bilayer of GaSe-type GaInS2 (S-Ga-In-S from the bottom) on HfSe2 in AbC CbbC stacking, sites lettered from the bottom, anions in capitals, strained to a common lattice; HSE06-D3(BJ) on r²SCAN+rVV10 geometries (remark: not checked against measurements); potential step ΔV (upper minus lower vacuum) -311.1 mV
bilayer of GaSe-type Ga2SeTe (Se-Ga-Ga-Te from the bottom) on SnSe2 midway between AbC AccA and AbC BaaB stacking, sites lettered from the bottom, anions in capitals, strained to a common lattice; rev-vdW-DF2 (remark: not checked against measurements; rough, as the gap is nearly or fully closed); potential step ΔV (upper minus lower vacuum) 517.5 mV
bilayer of BiTeBr (Br-Bi-Te from the bottom) on BiTeBr (Te-Bi-Br from the bottom) in AbC AcB stacking, sites lettered from the bottom, anions in capitals; rev-vdW-DF2 (remark: not checked against measurements); potential step ΔV (upper minus lower vacuum) -9.0 mV; interlayer C-mode frequency (rigid-layer approximation) 12.0 cm⁻¹; ω_LBM (rigid layers) 21.4 cm⁻¹; change in average atomic-site electrostatic potential from the bottom layer to the top layer -10.5 mV
bilayer of PtSSe (S-Pt-Se from the bottom) on HfS2 in AbC CaB stacking, sites lettered from the bottom, anions in capitals, strained to a common lattice; rev-vdW-DF2 (remark: not checked against measurements); potential step ΔV (upper minus lower vacuum) 776.5 mV
bilayer of α-In2Se3-type Al2Te3 (fourfold side down) in AbBcA BcCaB stacking, sites lettered from the bottom, anions in capitals; HSE06-D3(BJ) on r²SCAN+rVV10 geometries (remark: not checked against measurements; rough, as the gap is nearly or fully closed); potential step ΔV (upper minus lower vacuum) -2842.8 mV
monolayer HfSSe on monolayer SnS2, S-Hf-Se from the bottom, in AbC CbA stacking, sites lettered from the bottom, anions in capitals, strained to a common lattice; rev-vdW-DF2 (remark: not checked against measurements); potential step ΔV (upper minus lower vacuum) -69.9 mV
BP on WSSe (S-W-Se from the bottom) in AbA Ac stacking, sites lettered from the bottom, anions in capitals, strained to a common lattice; HSE06-D3(BJ) on r²SCAN+rVV10 geometries (remark: not checked against measurements); potential step ΔV (upper minus lower vacuum) 791.3 mV
bilayer of ZrSSe (S-Zr-Se from the bottom) on ZrSe2 in AbC AcB stacking, sites lettered from the bottom, anions in capitals, strained to a common lattice; optB86b-vdW (remark: not checked against measurements); potential step ΔV (upper minus lower vacuum) 12.1 mV; interlayer C-mode frequency (rigid-layer approximation) 13.9 cm⁻¹; ω_LBM (rigid layers) 32.6 cm⁻¹
bilayer of ZrSSe (S-Zr-Se from the bottom) in AbC CbA stacking, sites lettered from the bottom, anions in capitals; optB86b-vdW (remark: not checked against measurements); potential step ΔV (upper minus lower vacuum) -116.7 mV
antiparallel bilayer of GaSe-type AlS on GaS in AbbA AccA stacking, sites lettered from the bottom, anions in capitals, strained to a common lattice; HSE06-D3(BJ) on r²SCAN+rVV10 geometries (remark: not checked against measurements); potential step ΔV (upper minus lower vacuum) 4.4 mV
single-layer HfSe2 capped with an oppositely oriented CdCl2 monolayer in the AbC BaC arrangement, sites lettered from the bottom, anions in capitals, strained to a common lattice; rev-vdW-DF2 (remark: not checked against measurements); potential step ΔV (upper minus lower vacuum) 25.1 mV; interlayer C-mode frequency (rigid-layer approximation) 12.4 cm⁻¹; ω_LBM (rigid layers) 28.9 cm⁻¹
PtSSe(S-Pt-Se)/GaS in AbbA AcB stacking, PtSSe on top and its atoms listed from the bottom, sites lettered from the bottom, anions in capitals, strained to a common lattice; HSE06-D3(BJ) on r²SCAN+rVV10 geometries (remark: not checked against measurements); potential step ΔV (upper minus lower vacuum) 729.2 mV